DFT results

Formula & Symmetry & Case & Functional & IP [eV] \\
\hline
CaLaMgTaO6 & Pc, No. 7 & (010) surface plane & r2SCAN & 6.4 \\